When the removal of one surface atom as NH3(g) on restructured a-Si3N4 with NH2 and NH groups after adsorption of 1.7 HF molecules per nm² (periodic surface cell, 1.16 nm² in area) is calculated with r2SCAN+rVV10 (remark: not checked against measurements; a rebuilt layer, which a real surface needn't reach; an upper bound; one patch of a glass that a learned potential made), the removal energy of the most easily removed site found, with surface species providing any ligands is 1.87 eV.